DFT results

| Compound | Symmetry | Functional | Bulk modulus [GPa] |
|---|---|---|---|
| PbAs2O4 | P21/c | r2SCAN | 16 |